Calculations on Ag2CuSnSe3S (space group Cm) with r2SCAN+rVV10 yield a number of 5p electrons per tin atom in filled states of 2.0, a number of 4p electrons per selenium atom in filled states of 4.7, a normalized first moment of the occupied Se 4p projected density of states about E_F of -3.09 eV, a number of 3p electrons per sulfur atom in filled states of 4.8 and a normalized first moment of the occupied S 3p projected density of states about E_F of -3.53 eV.
With r2SCAN+rVV10, we obtain for triclinic C₂₆H₂₄N₂O₄ (space group P-1, #2) a number of 2p electrons per carbon atom in filled states of 2.8, a centroid of the occupied C 2p PDOS (E_VBM = 0) of -4.33 eV, a number of 1s electrons per hydrogen atom in filled states of 0.7, a centroid of the occupied H 1s PDOS (E_VBM = 0) of -5.34 eV, a number of 2p electrons per oxygen atom in filled states of 4.7 and a centroid of the occupied O 2p PDOS (E_VBM = 0) of -3.07 eV.